DFT results

With DFT (PBEsol), we obtain for the band of the O-H stretch of hydrogen-bonded OH bonded to Hf and Si (one mode per cell) at the reacting site before the step O-HfCl3* + H2O2 → O-HfCl2(OOH)* + HCl (earlier: HfCl4 binds at O-H and loses Cl as HCl) on (101) surface of α-cristobalite SiO2 with 4.9 Q³ silanols/nm² (1.6 nm² cell) (remark: such values missed their lab check in r2SCAN+rVV10) a ν̃_harm of 3267 cm⁻¹.
Calculations on the band of the symmetric N-H stretch of weakly hydrogen-bonded NH2 bonded to Hf and Si (one mode per cell) at the reacting site before the step N-HfCl2(NH2)* + NH3 → N-HfCl(NH2)2* + HCl (earlier: HfCl4 binds at N-H and loses Cl as HCl, then NH3 replaces the grafted group's Cl with NH2, releasing HCl) on β-phase Si3N4 (0001) surface with areal densities of 6.0 NH2/nm² and 6.0 NH/nm² (1.5 nm² cell) with rev-vdW-DF2 (remark: such values missed their lab check in r2SCAN+rVV10) yield a ν̃_harm of 3380 cm⁻¹.